Simulation summary

NaZnI₃ (space group C2/m, no. 12) / rev-vdW-DF2 / calculated smallest valence-to-conduction band gap at the same k-point: 2.381 eV
Bi₄STe₅ (space group Cm, no. 8), sheared by +2.25% between the [010] and [001] axes / HSE06+D3(BJ) / calculated smallest valence-to-conduction band gap at the same k-point: 0.866 eV
SrPb₂Te₃ (space group P3̄m1, no. 164) / HSE06 / calculated smallest valence-to-conduction band gap at the same k-point: 1.724 eV / median energy of optical transitions: 3.376 eV
Ga2Al5P7 (space group R3m) / LDA / calculated smallest valence-to-conduction band gap at the same k-point: 1.949 eV